Computed values

crystal  space group  case  method  remark  result
hexagonal perovskite Ba5Nb4O15  -  niobium-site cobalt (Co_Nb) (3-fold site), substituted fraction x = 1/4  EV93  -  net spin moment of the cell 2.004 μB; largest spin moment on one atom 1.146 μB
HfZrSe3Te  Pm  -  r2SCAN+D3(BJ)  -  lattice constant a 6.581 Å; lattice constant b 3.813 Å; lattice constant c 12.74 Å
ScTl5S4  C2/m  2D slab, 2-layer slab  HSE06  -  computed smallest direct gap 2.024 eV
KLiTlSb (11-20)  R3m  t_film = 9.4 Å  HSE06  -  electron affinity 2.74 eV
TiV2Si6 (001)  C222  t_film = 12.8 Å  HSE06  -  density of states within about 0.2 eV of the Fermi level 0.383 states/eV per atom
Mg4In3  P63/m  magnesium-site lead (Pb_Mg) (next to 9 In and 3 Mg), substituted fraction x = 1/16  r2SCAN  -  density of states within about 0.4 eV of the Fermi level 0.413 states/eV per atom
Ba2Sr2Bi2S  I4/mmm  -  SOGGA  doubtful: the cell and its end members may not have kept one structure  energy of mixing from Sr4Bi2S and Ba4Bi2S in the I4/mmm structure -74.02 meV/atom
Rh8Ni  I4/mmm  -  HSE06  -  density of states within about 0.2 eV of the Fermi level 1.079 states/eV per atom
Cd2HgTe3  C2  neutral native cadmium interstitial (Cd_i), supercell of 24 atoms  PBEsol  -  computed gap between filled and empty levels 0.000 eV
TiMoMn4  F-43m  manganese-site iron (Fe_Mn), substituted fraction x = 1/16  LDA  doubtful: it includes the strain energy of another functional's geometry  substitution energy 0.04 eV
InB4Sb5 (100)  Imm2  t_film = 3.7 Å  HSE12  doubtful: this k-mesh is coarse for a metal  ionization energy 5.48 eV
CoNi2InSb  P-6m2  (11-20) surface, 8.2 Å film  optB88-vdW  -  density of states within about 0.2 eV of the Fermi level 0.959 states/eV per atom; spin polarisation near the Fermi level -28.11 %; largest spin moment on one atom 0.962 μB
Sr2PdCu3Sn4  P-4m2  neutral palladium on the tin site (Pd_Sn) (site 2 of 3), 30 atoms per supercell, pure elements as reference  HSE06  doubtful: it includes the strain energy of another functional's geometry  formation energy -0.31 eV
Hf3Si2  P4/mbm  hafnium-site lead (Pb_Hf) (6-fold site), substituted fraction x = 1/18  HSE06  -  substitution energy 3.76 eV
BeZnS2  Cm  -  PET-OMat-S (machine-learned potential)  -  bulk modulus 78 GPa
LaNbMnGe2 (100)  I-4m2  t_film = 8.1 Å  BEEF-vdW  -  computed band gap 0.00 eV
Y2PtNiC  P4/mmm  neutral missing nickel atom (v_Ni), supercell of 30 atoms  r2SCAN  -  mean outward shift of the defect site's first shell of neighbours 0.056 Å; largest shift of a host atom 0.067 Å
Ag2HgGeSTe3  Cm  -  r2SCAN  -  lattice constant a 8.910 Å; lattice constant b 8.817 Å; lattice constant c 7.466 Å
Pt2AuGa2 (100)  P4/mbm  t_film = 3.7 Å  PBEsol  doubtful  work function 4.90 eV
NbWPtAl3  R3m  -  HSE06  -  elastic Debye temperature 475.8 K
Cd2Ga8P8SeS  Pm  -  SevenNet-l3i5+D3(BJ) (machine-learned potential)  -  volume 21.3 Å³/atom
Cu2Al3  P-3m1  -  PBEsol  -  volume 14.5 Å³/atom
Ag2CuZn3 (010)  Cmmm  t_film = 19.0 Å  HSE06  -  computed band gap 0.00 eV
BeZnTe2  P-4m2  neutral Zn vacancy, 32-atom cell  r2SCAN  -  mean outward shift of the defect site's first shell of neighbours -0.120 Å; largest shift of a host atom 0.151 Å
NiSO4 (nickel sulfate)  Cmcm  neutral nickel on the sulfur site (Ni_S), 36 atoms per supercell, pure elements as reference  r2SCAN  not the ground state; doubtful  formation energy 6.11 eV
double perovskite Ca2ScSbO6 (010)  -  t_film = 11.3 Å  HISS+SOC  -  computed band gap 4.79 eV
Ti6TaIn5  Cmmm  (010) surface, 13.1 Å film  OFR2  doubtful: it includes the strain energy of another functional's geometry  surface energy 1.35 J/m2
Mg2Zn4S3Se3  Cm  -  HSE06  -  lattice constant a 20.76 Å; lattice constant b 3.984 Å; lattice constant c 6.922 Å
Fe4Co3PtNi2 (010)  Amm2  t_film = 7.2 Å  MACE-MPA-0 (machine-learned potential)  -  surface energy 2.30 J/m2
CuAsF5  C2/c  -  HSE06+D3  not the ground state  mean spacing of the layers 3.940 Å
Ag3Sn  Pm-3m  Au substituting for Ag, 1 in 24  OFR2  doubtful  density of states within about 0.4 eV of the Fermi level 0.289 states/eV per atom
A15 V3Sn  -  vanadium-site silver (Ag_V), substituted fraction x = 1/24  HSE12s  -  density of states within about 0.4 eV of the Fermi level 0.641 states/eV per atom